Calculations on a free-standing 1.35 nm diameter [001] nanowire of CuAl2 (I4/mcm) (48 atoms per repeat, as Al32Cu16, 300 K, current along the wire) with RPBE on rescaled r2SCAN geometries (remark: not checked against measurements; partly reconstructed from the ideal cut) yield a ballistic conductance of 7.09 G₀, a ballistic conductance per cross-sectional area of 0.367 ×10¹⁵ S/m², a ratio to the bulk's ballistic conductance per area of 0.325 and a ratio to the bulk's conductivity (at the same constant relaxation time) of 0.156.
Calculations on a free-standing [100] NW (diameter 0.92 nm) of Al3 Sc1 (Pm-3m) (16 atoms per repeat, as Al12Sc4, 300 K, current along the wire) with PBEsol on rescaled r2SCAN geometries (remark: not checked against measurements; very sensitive to the Fermi level) yield a ballistic conductance (Fermi level shifted by -0.2 eV) of 4.54 G₀, a ballistic conductance (Fermi level shifted by -0.1 eV) of 5.65 G₀, a ballistic conductance (Fermi level shifted by +0.1 eV) of 3.92 G₀ and a ballistic conductance (Fermi level shifted by +0.2 eV) of 5.58 G₀.
Calculations on a free-standing [111] NW (diameter 0.85 nm) of Cu (Fm-3m) (31 atoms per repeat, 300 K, current along the wire) with PBEsol on rescaled r2SCAN geometries (remark: not checked against measurements) yield a ballistic conductance of 8.38 G₀, a ballistic conductance per cross-sectional area of 1.14 ×10¹⁵ S/m², a ratio to the bulk's ballistic conductance per area of 1.02 and a ratio to the bulk's conductivity (at the same constant relaxation time) of 0.596.
Calculations on a free-standing [100] NW (diameter 0.83 nm) of N1 Ti1 (Fm-3m) (24 atoms per repeat, as Ti12N12, 300 K, current along the wire) with PBEsol on rescaled r2SCAN geometries (remark: not checked against measurements) yield a ballistic conductance of 7.97 G₀, a ballistic conductance per cross-sectional area of 1.16 ×10¹⁵ S/m², a ratio to the bulk's ballistic conductance per area of 1.03 and a ratio to the bulk's conductivity (at the same constant relaxation time) of 0.876.
Calculations on a free-standing [100] NW (diameter 0.87 nm) of Au (Fm-3m) (14 atoms per repeat, 300 K, current along the wire) with PBEsol on rescaled r2SCAN geometries (remark: not checked against measurements; partly reconstructed from the ideal cut) yield a ballistic conductance (Fermi level shifted by -0.2 eV) of 7.00 G₀, a ballistic conductance (Fermi level shifted by -0.1 eV) of 7.88 G₀, a ballistic conductance (Fermi level shifted by +0.1 eV) of 7.39 G₀ and a ballistic conductance (Fermi level shifted by +0.2 eV) of 3.35 G₀.
Calculations on a free-standing 1.18 nm diameter [111] nanowire of Mo (Im-3m) (19 atoms per repeat, 300 K, current along the wire) with PBEsol + non-self-consistent spin-orbit coupling on rescaled r2SCAN geometries (remark: not checked against measurements) yield a ballistic conductance of 18.9 G₀, a ballistic conductance per cross-sectional area of 1.36 ×10¹⁵ S/m², a ratio to the bulk's ballistic conductance per area of 1.07 and a ratio to the bulk's conductivity (at the same constant relaxation time) of 0.681.
Calculations on a free-standing [110] NW (diameter 0.66 nm) of Al (Fm-3m) (6 atoms per repeat, 300 K, current along the wire) with r2SCAN (remark: not checked against measurements) yield a ballistic conductance (Fermi level shifted by -0.2 eV) of 6.51 G₀, a ballistic conductance (Fermi level shifted by -0.1 eV) of 8.94 G₀, a ballistic conductance (Fermi level shifted by +0.1 eV) of 9.89 G₀ and a ballistic conductance (Fermi level shifted by +0.2 eV) of 8.58 G₀.
Calculations on a free-standing [001] NW (diameter 0.44 nm) of Mo1 Si2 (I4/mmm) (9 atoms per repeat, as Mo3Si6, 300 K, current along the wire) with r2SCAN (remark: not checked against measurements; partly reconstructed from the ideal cut; magnetic here, unlike the bulk, perhaps spuriously; another spin state competes) yield a ballistic conductance of 1.50 G₀, a ballistic conductance per cross-sectional area of 0.757 ×10¹⁵ S/m², a ratio to the bulk's ballistic conductance per area of 6.31, a ratio to the bulk's conductivity (at the same constant relaxation time) of 7.27 and a share of the ballistic conductance in the majority spin channel of 33 %.